Calculated properties

| crystal | space group | functional | formation energy [eV per atom] |
|---|---|---|---|
| hexagonal Pt7Mo | P-6m2, hexagonal | HSE06 | -0.10 |